Computed values

Y8GaAs3Se4 (R-3m) by r²SCAN -> reflectivity for light of wavelength 450 nm 31 %, reflectivity for light of wavelength 550 nm 23 %, reflectivity for light of wavelength 633 nm 23 %, reflectivity for light of wavelength 650 nm 24 %
Li4 Pt3 Si1 (R32) by r²SCAN -> reflectivity for light of wavelength 450 nm 48 %, reflectivity for light of wavelength 550 nm 50 %, reflectivity for light of wavelength 633 nm 50 %, reflectivity for light of wavelength 650 nm 50 %
Ba1 Sb1 Tl2 (P4mm) by r2SCAN+rVV10 -> reflectivity for light of wavelength 450 nm 58 %, reflectivity for light of wavelength 550 nm 49 %, reflectivity for light of wavelength 633 nm 49 %, reflectivity for light of wavelength 650 nm 48 %
Ca6Ir2Ag (Immm) by r²SCAN -> reflectivity for light of wavelength 450 nm 49 %, reflectivity for light of wavelength 550 nm 51 %, reflectivity for light of wavelength 633 nm 57 %, reflectivity for light of wavelength 650 nm 57 %
Al1 Ge2 La2 (C2/m) by r²SCAN -> reflectivity for light of wavelength 450 nm 47 %, reflectivity for light of wavelength 550 nm 47 %, reflectivity for light of wavelength 633 nm 48 %, reflectivity for light of wavelength 650 nm 48 %
Ag1 Ge1 La4 N1 (Cmcm) by r²SCAN -> reflectivity for light of wavelength 450 nm 43 %, reflectivity for light of wavelength 550 nm 44 %, reflectivity for light of wavelength 633 nm 49 %, reflectivity for light of wavelength 650 nm 50 %
Ag6 Au1 Pt2 (C2/m) by r²SCAN -> reflectivity for light of wavelength 450 nm 53 %, reflectivity for light of wavelength 550 nm 58 %, reflectivity for light of wavelength 633 nm 64 %, reflectivity for light of wavelength 650 nm 65 %
Ag1 C1 Rh1 Y2 (P4/mmm) by r²SCAN -> reflectivity for light of wavelength 450 nm 51 %, reflectivity for light of wavelength 550 nm 44 %, reflectivity for light of wavelength 633 nm 43 %, reflectivity for light of wavelength 650 nm 44 %
Al1 Au1 Zr1 (P6$_3$mc) by r²SCAN -> reflectivity for light of wavelength 450 nm 55 %, reflectivity for light of wavelength 550 nm 53 %, reflectivity for light of wavelength 633 nm 52 %, reflectivity for light of wavelength 650 nm 53 %
As1 Ca1 Zr1 (P4/nmm) by r²SCAN -> reflectivity for light of wavelength 450 nm 33 %, reflectivity for light of wavelength 550 nm 30 %, reflectivity for light of wavelength 633 nm 43 %, reflectivity for light of wavelength 650 nm 43 %
Co1 Si3 Y1 (I4mm) by r²SCAN -> reflectivity for light of wavelength 450 nm 55 %, reflectivity for light of wavelength 550 nm 56 %, reflectivity for light of wavelength 633 nm 58 %, reflectivity for light of wavelength 650 nm 58 %
Au2 Bi6 Pt1 (P$\bar{3}$1m) by r2SCAN+rVV10 -> reflectivity for light of wavelength 450 nm 68 %, reflectivity for light of wavelength 550 nm 67 %, reflectivity for light of wavelength 633 nm 71 %, reflectivity for light of wavelength 650 nm 72 %
Ag2 Cu1 S2 (Immm) by r²SCAN -> reflectivity for light of wavelength 450 nm 26 %, reflectivity for light of wavelength 550 nm 28 %, reflectivity for light of wavelength 633 nm 27 %, reflectivity for light of wavelength 650 nm 28 %
Er5 Si3 (P6$_3$/mcm) by r²SCAN -> reflectivity for light of wavelength 450 nm 49 %, reflectivity for light of wavelength 550 nm 46 %, reflectivity for light of wavelength 633 nm 50 %, reflectivity for light of wavelength 650 nm 50 %
Zr5Mn4Fe (P4/mmm) by r²SCAN -> reflectivity for light of wavelength 450 nm 43 %, reflectivity for light of wavelength 550 nm 44 %, reflectivity for light of wavelength 633 nm 48 %, reflectivity for light of wavelength 650 nm 49 %
Ag1 Ga4 Rh1 Y2 (Amm2) by r²SCAN -> reflectivity for light of wavelength 450 nm 46 %, reflectivity for light of wavelength 550 nm 49 %, reflectivity for light of wavelength 633 nm 54 %, reflectivity for light of wavelength 650 nm 54 %